Computed values

We ran DD-r2SCAN on the carbon–cobalt complex (C_Si–Coᵢ) in diamond cubic silicon (total magnetic moment 2 μB for q = +1 and 1 μB for q = 0) (remark: the pair isn't bound at some charges) and found that its transition level ε(+/0) measured from the VBM is 0.39 eV and its transition level ε(+/0) measured down from the CBM is 0.76 eV.

We ran DD-RSH-CAM on niobium at the aluminum position in YAG (YAG) (Ia3̄d, No. 230) (Wyckoff 16a site, 6-fold coordinated by O, mean neighbour distance 1.92 Å) (remark: less sure for a partly filled d or f shell; the carriers may be the host's own; a charge may not be stable; the host's gap may be too wide) and found that its transition level ε(-/2-) measured from the VBM is 7.60 eV and its transition level ε(-/2-) measured down from the CBM is 0.48 eV.

We ran r2SCAN with HSE06 band edges on cobalt at an interstitial site in calcium fluoride (Fm3̄m, No. 225) (remark: a lower state may be missing; less sure for a partly filled d or f shell; the host's gap may be too narrow) and found that its transition level ε(+/0) measured from the VBM is 7.91 eV, its transition level ε(+/0) measured down from the CBM is 1.54 eV, its transition level ε(0/-) measured from the VBM is 8.19 eV, its transition level ε(0/-) measured down from the CBM is 1.26 eV, its transition level ε(-/2-) measured from the VBM is 8.57 eV and its transition level ε(-/2-) measured down from the CBM is 0.88 eV.

When manganese at an interstitial site in hafnon (hafnium silicate) is calculated with G0W0 from r2SCAN + r2SCAN relaxation energies (remark: a lower state may be missing; less sure for a partly filled d or f shell; a charge may not be stable; the host's gap may be too narrow; not converged with the cell's size; not checked against measurements), the transition level ε(2-/3-) measured from the VBM is 6.58 eV.

We ran rev-vdW-DF2 on (Te_S–V_S) pair, both in one S plane, in free-standing trigonal-prismatic (2H) monolayer WS₂ (remark: such values missed their lab check) and found that its transition level ε(0/-) measured from the VBM is 1.73 eV, its transition level ε(0/-) measured down from the CBM is 0.14 eV and its Fermi-level position of the 0/-1 charge-state transition, with the vacuum level as zero is -4.20 eV.

We ran HSE06 on rhodium at the hafnium position in HZO (P1̄, No. 2) (alloy with ordered site occupancies) (remark: less sure for a partly filled d or f shell; the host's gap may be too narrow) and found that its transition level ε(+/0) measured from the VBM is 0.93 eV, its transition level ε(+/0) measured down from the CBM is 4.52 eV, its transition level ε(0/-) measured from the VBM is 1.78 eV and its transition level ε(0/-) measured down from the CBM is 3.67 eV.

We ran HSE06 + a hydrogenic model with r2SCAN's band mass on aluminum at the zinc position in Zn₄SeS₃ (P4̄3m, No. 215) (alloy with ordered site occupancies) (remark: the host's gap may be too narrow; this method missed its lab check) and found that its transition level ε(+/0) measured from the VBM is 3.00 eV and its transition level ε(+/0) measured down from the CBM is 0.03 eV.

We ran DD-RSH-CAM on yttrium at the barium position in rhombohedral barium titanate (remark: not converged with the cell's size; this method missed its lab check) and found that its transition level ε(+/0) measured from the VBM is 3.89 eV and its transition level ε(+/0) measured down from the CBM is 1.30 eV.